DFT results

vdW-DF run on Sr2CaAl (P4mm) finished: bulk modulus = 22 GPa
MACE-MPA-0 (machine-learned potential) run on SrFeIrP2 (I-4m2) finished: bulk modulus = 84 GPa
PET-OMat-S (machine-learned potential) run on Ti2V3Fe (R-3m) finished: bulk modulus = 164 GPa
DFT-PBEsol run on SrAuPdSi2 (I-4m2) finished: bulk modulus = 104 GPa
DFT-PBEsol run on InAlSe2 (C2/m) finished: bulk modulus = 23 GPa
PET-OMAD-S (machine-learned potential) run on Ga5PAs2Sb2 (R3m) finished: bulk modulus = 57 GPa
DFT-r2SCAN run on FeB-type hafnium monosilicide (Pnma) finished: bulk modulus = 162 GPa
DFT-PBEsol run on LaSc3 (P-6m2) finished: bulk modulus = 47 GPa